Calculated properties

DD-r2SCAN run on diamond cubic Si [Fd-3m], Ge on Si's site next to interstitial Si, net spin 1 μB at charge +1 and 0 μB at charge 0, in a metastable form at charge 0 (remark: one charge is never the lowest (negative U); it has rearranged away from the named sites; one vibration describes it poorly; from an extrapolated curve; such barriers missed their lab check, and real ones can be far lower) finished: E_b,n (classical, CC diagram, q = +1 before capture) = 0.19 eV, classical barrier for hole capture at charge state 0 (configuration-coordinate diagram) = 0.04 eV
harmonic transition-state theory on r2SCAN+rVV10//rev-vdW-DF2 run on loss of one H atom from adsorbed N₂H₄ to the Ru(0001) surface, leaving NH₂NH* and H*, at a CH₂CHCHCH₂ precoverage of 2.0 per nm², slab cell with a surface area of 1.02 nm² (remark: the same calculation in rev-vdW-DF2 missed its lab check on clean surfaces' barriers; any barrier to entering the layer is left out) finished: decadic logarithm of the reactive sticking coefficient at 300 °C in the absence of blocking by the layer = 0.0